{"formula": "Pd4Au", "sg": "Immm", "case": "+0.5% biaxial strain in the (010) plane", "xc": "GGA-PBEsol", "lowest optical phonon at the zone centre (negative if imaginary) [cm⁻¹]": 68.75}
{"formula": "TaMoIr2", "sg": "Pmmm, No. 47", "xc": "GGA-PBEsol", "lowest optical phonon at the zone centre (negative if imaginary) [cm⁻¹]": 103.3, "electron-phonon coupling constant λ": 0.529, "electrons' mean free path at 300 K [nm]": 7.240}
{"formula": "Co2NiAl", "sg": "P4/mmm, No. 123", "case": "at 12 GPa", "xc": "BEEF-vdW", "lowest optical phonon at the zone centre (negative if imaginary) [cm⁻¹]": 201.1}
{"formula": "ordered Ga0.5Al0.5N", "sg": "P-4m2, No. 115", "case": "at 7.5 GPa", "xc": "GGA-PBEsol", "lowest optical phonon at the zone centre (negative if imaginary) [cm⁻¹]": 161.7, "mean lattice thermal conductivity at 300 K [W/(m K)]": 125.2, "lattice thermal conductivity across the c axis at 300 K [W/(m K)]": 145.2, "lattice thermal conductivity along the c axis at 300 K [W/(m K)]": 85.15, "mean lattice thermal conductivity at 300 K with a single isotope of each element [W/(m K)]": 135.2}
{"formula": "ordered chalcopyrite zinc tin phosphide", "case": "-0.8% uniaxial strain along [001]", "xc": "DFT-LDA", "lowest optical phonon at the zone centre (negative if imaginary) [cm⁻¹]": 83.56}
{"formula": "h-BN", "sg": "P63/mmc", "case": "-0.5% uniaxial strain along [11-20]", "xc": "GFN1-xTB (tight binding)", "lowest optical phonon at the zone centre (negative if imaginary) [cm⁻¹]": 10.78}
{"formula": "In6WO12", "sg": "R-3, No. 148", "xc": "r²SCAN", "lowest optical phonon at the zone centre (negative if imaginary) [cm⁻¹]": 92.97}
{"formula": "Cd3ZnSe4", "sg": "R3m", "xc": "GGA-PBEsol", "lowest optical phonon at the zone centre (negative if imaginary) [cm⁻¹]": 28.21}